compound  symmetry  system  measured  theory  remark  surface energy [J/m²]
Y₃Ru₂Zn  #123  (101) face, 12.9 Å film  -  PET-MAD-S 1.6 (machine-learned potential)  -  1.78
CaYPd₄Al₂  #187  (11-20) face, 8.6 Å film  -  HSE12s  doubtful: it includes the strain energy of another functional's geometry  1.22
AlB2-type TaB₂  -  (11-20) face, 4.6 Å film  -  DFT-r2SCAN  -  2.60
In₅P₂As₂Sb  #8  (010) face, 8.6 Å film  -  r2SCAN+SOC  doubtful: it includes the strain energy of another functional's geometry  0.56
MgCu₅  #155  (10-10) face, 3.9 Å film  -  DFT-r2SCAN  -  1.54
MgHgZn2S4  R3m  (11-20) surface, 3.9 Å film  -  DFT-PBEsol  -  0.35
perovskite YVO₃  #62  (100) face, 5.6 Å film  -  DFT-r2SCAN  -  1.53
HfTe  P-6m2  (11-20) surface, 7.4 Å film  -  DFT-r2SCAN  -  1.03
Rh₂Ni₃  #71  (001) face, 19.2 Å film  -  DFT-r2SCAN  -  2.23
NiAl₅  #164  (11-20) face, 8.4 Å film  -  DFT-PBEsol  -  1.30
Hg2Zn2S3Se  Cm  (010) surface, 6.0 Å film  -  r2SCAN+SOC  doubtful: it includes the strain energy of another functional's geometry  0.32
Zr₃Co₂Ga₄  #12  (010) face, 8.1 Å film  -  MACE-MPA-0 (machine-learned potential)  -  1.75
SrRuFeGe₂  #119  (100) face, 4.1 Å film  -  PET-OMat-S (machine-learned potential)  -  1.15
CaTiF6  C2/m  (100) surface, 4.1 Å film  -  DFT-PBEsol  -  0.35
PbO₂  #87  (100) face, 11.2 Å film  -  SevenNet-l3i5+D3(BJ) (machine-learned potential)  -  0.63
MgYRh  #189  (10-10) face, 6.3 Å film  -  PET-OMAD-S (machine-learned potential)  -  1.25
Cs₂PoAt₆  #225  (111) face, 20.7 Å film  -  r2SCAN+D3(BJ)  doubtful: it includes the strain energy of another functional's geometry  0.12
Sc2AsS  R-3m  (10-10) surface, 10.8 Å film  -  DFT-HSE06  doubtful: it includes the strain energy of another functional's geometry  1.52
Sc₂MoSi₂  #127  (100) face, 10.0 Å film  -  MS1  doubtful: it includes the strain energy of another functional's geometry  2.28
monteponite (CdO)  -  (001) face, 21.2 Å film  CdO (Fm-3m): mean surface energy = 0.5 J/m² (rough surface enthalpy from heat of dissolution of powder, heat of solution calorimetry)  SOGGA  -  0.70
HgZn₂S₃  #44  (100) face, 3.9 Å film  -  MACE-MPA-0 (machine-learned potential)  -  0.22
Sc₃SeS₂  #71  (100) face, 7.4 Å film  -  DFT (LDA)  doubtful: it includes the strain energy of another functional's geometry  1.25
Sc₃Mn₂PdGe₃  #38  (010) face, 16.9 Å film  -  DFT-r2SCAN  not the ground state; doubtful  1.73
HfAlC₂  #123  (110) face, 11.3 Å film  -  DFT-PBEsol  -  1.44
AuBi  Fm-3m  (110) surface, 18.6 Å film  -  DFT-r2SCAN  -  0.55
CoNi  P-3m1  (10-11) surface, 6.2 Å film  -  DFT-r2SCAN  -  2.89
Sc₂PdSi₂  #127  (100) face, 9.5 Å film  -  DFT-PBEsol  -  1.81
BaIr2B2  I4/mmm  (101) surface, 3.7 Å film  -  DFT-HSE06  doubtful: it includes the strain energy of another functional's geometry  1.51
Zr₅MoRh₄  #123  (110) face, 4.7 Å film  -  PET-OMat-S (machine-learned potential)  -  1.45
FeSeO4  Pmn21  (100) surface, 11.9 Å film  -  DFT-r2SCAN  not the ground state  0.49
RhNi3  I4/mmm  (100) surface, 7.1 Å film  -  HSEsol  doubtful: it includes the strain energy of another functional's geometry  2.06
PtPdZn₄  #12  (100) face, 12.2 Å film  -  r2SCAN+SOC  doubtful: it includes the strain energy of another functional's geometry  1.03